Simulation summary

## bond scission of adsorbed CHCH2CCCHCHC that gives CHCHCCCHCHC* and H* on iridium (211)
harmonic transition-state theory on rev-vdW-DF2 results
remark: this method missed its lab check on barriers
lg(k_fwd/s⁻¹) at 200 °C: 6.8
lg(k_fwd/s⁻¹) at 300 °C: 8.1
lg(k_fwd/s⁻¹) at 400 °C: 9.0
log10(k_rev/s⁻¹) at 300 °C, per site at unit coverages: 4.0

## the reaction CH3N(CH2)NH2* → CH3N(CH)NH2* + H* on Ru(0001)
harmonic transition-state theory on optB88-vdW//rev-vdW-DF2 results
remark: the same calculation in rev-vdW-DF2 missed its lab check on barriers
lg(k_fwd/s⁻¹) at 200 °C: 8.2
lg(k_fwd/s⁻¹) at 300 °C: 9.1
lg(k_fwd/s⁻¹) at 400 °C: 9.7
log10(k_rev/s⁻¹) at 300 °C, per site at unit coverages: 7.1

## reaction Co(tmeda)Cl2* + SiH3* → Co(tmeda)Cl* + SiH3Cl* on Co/Si-terminated CoSi(100), tmeda: tetramethylethylenediamine
harmonic transition-state theory on RPBE//rev-vdW-DF2 results
remark: the barrier may be far too high, as the path may not begin at the reactant's lowest pose
log10 of the forward rate constant in s⁻¹ at 200 °C, per site at unit coverages: 7.0
log10 of the forward rate constant in s⁻¹ at 300 °C, per site at unit coverages: 8.1
log10 of the forward rate constant in s⁻¹ at 400 °C, per site at unit coverages: 8.9
log10(k_rev/s⁻¹) at 300 °C, per site at unit coverages: 8.9

## reaction Ni(iPr-dad)2* → Ni(CH3CH(CH2)NCHCHNCH(CH3)CH3)(iPr-dad)* + H* on Ni-terminated δ-Ni2Si(100) (axes b < a < c), iPr-dad: 1,4-diisopropyl-1,4-diazabutadiene
harmonic transition-state theory on rev-vdW-DF2 results
remark: this method missed its lab check on barriers; the barrier may be too low, as DFT didn't follow the whole path
lg(k_fwd/s⁻¹) at 200 °C: 3.3
lg(k_fwd/s⁻¹) at 300 °C: 4.9
lg(k_fwd/s⁻¹) at 400 °C: 6.1
log10(k_rev/s⁻¹) at 300 °C, per site at unit coverages: -3.0
log10 of the reactive sticking coefficient at 300 °C: 0.0

## elementary step SiBr2* + * → SiBr* + Br* on Mo3Si(110) with Si termination
harmonic transition-state theory on r2SCAN+rVV10//rev-vdW-DF2 results
remark: the same calculation in rev-vdW-DF2 missed its lab check on barriers
lg(k_fwd/s⁻¹) at 200 °C: 9.5
lg(k_fwd/s⁻¹) at 300 °C: 10.1
lg(k_fwd/s⁻¹) at 400 °C: 10.5
log10(k_rev/s⁻¹) at 300 °C, per site at unit coverages: 8.8
log10 of the reactive sticking coefficient at 300 °C: 0.0

## elementary step Ta(C2H5)Br4* + * → Ta(C2H4)Br4* + H* on Al3Ta(110) with Al termination
harmonic transition-state theory on rev-vdW-DF2 results
remark: this method missed its lab check on barriers; the barrier may be too low, as DFT didn't follow the whole path
lg(k_fwd/s⁻¹) at 200 °C: 7.8
lg(k_fwd/s⁻¹) at 300 °C: 8.6
lg(k_fwd/s⁻¹) at 400 °C: 9.2
log10(k_rev/s⁻¹) at 300 °C, per site at unit coverages: 10.8

## the reaction ZnCl* → Zn* + Cl* on W(110)
harmonic transition-state theory on r2SCAN+rVV10//rev-vdW-DF2 results
remark: the same calculation in rev-vdW-DF2 missed its lab check on barriers; the saddle is mainly another motion than the bond's breaking
lg(k_fwd/s⁻¹) at 200 °C: 12.0
lg(k_fwd/s⁻¹) at 300 °C: 12.0
lg(k_fwd/s⁻¹) at 400 °C: 12.0
log10(k_rev/s⁻¹) at 300 °C, per site at unit coverages: 7.3

## decomposition of adsorbed CHC to adsorbed CH and adsorbed atomic carbon on the Mo(110) surface
harmonic transition-state theory on r2SCAN+rVV10//rev-vdW-DF2 results
remark: the same calculation in rev-vdW-DF2 missed its lab check on barriers
lg(k_fwd/s⁻¹) at 200 °C: -0.3
lg(k_fwd/s⁻¹) at 300 °C: 2.1
lg(k_fwd/s⁻¹) at 400 °C: 3.8
log10(k_rev/s⁻¹) at 300 °C, per site at unit coverages: 0.6

## reaction TiCpNCl* → TiCpCl* + N* on N/Ti-terminated TiN(100)
harmonic transition-state theory on rev-vdW-DF2 results
remark: this method missed its lab check on barriers
lg(k_fwd/s⁻¹) at 200 °C: -13.6
lg(k_fwd/s⁻¹) at 300 °C: -9.0
lg(k_fwd/s⁻¹) at 400 °C: -5.7
log10(k_rev/s⁻¹) at 300 °C, per site at unit coverages: 11.3

## *RhCl(PF3)2 → *Rh(PF3)2 + *Cl on Rh(111) predosed with hydrogen to 5.1 atoms nm⁻², slab cell with a surface area of 1.57 nm²
harmonic transition-state theory on r2SCAN+rVV10//rev-vdW-DF2 results
remark: the same calculation in rev-vdW-DF2 missed its lab check on clean surfaces' barriers; it may split as it lands; the slab's lower magnetic state isn't used; may be too fast, as any rise to the separated fragments isn't counted
lg(k_fwd/s⁻¹) at 200 °C: 10.4
lg(k_fwd/s⁻¹) at 300 °C: 10.9
lg(k_fwd/s⁻¹) at 400 °C: 11.2

## the reaction Hf(N(CH3)2)(NH)* → Hf(HN(CH3)2)N* on Hf/N-terminated HfN(100)
harmonic transition-state theory on optB88-vdW//rev-vdW-DF2 results
remark: the same calculation in rev-vdW-DF2 missed its lab check on barriers; the program warned about an electronic state
lg(k_fwd/s⁻¹) at 200 °C: -9.1
lg(k_fwd/s⁻¹) at 300 °C: -5.1
lg(k_fwd/s⁻¹) at 400 °C: -2.2
log10 of the reverse rate constant in s⁻¹ at 300 °C: 8.3

## splitting of adsorbed CH3Br into adsorbed CH3 and one bromine adatom on the nitrogen-terminated (10-11) plane of epsilon-phase TaN
harmonic transition-state theory on RPBE//rev-vdW-DF2 results
lg(k_fwd/s⁻¹) at 200 °C: 12.8
lg(k_fwd/s⁻¹) at 300 °C: 13.0
lg(k_fwd/s⁻¹) at 400 °C: 13.1
log10(k_rev/s⁻¹) at 300 °C, per site at unit coverages: -7.9
log10 of the reactive sticking coefficient at 300 °C: 0.0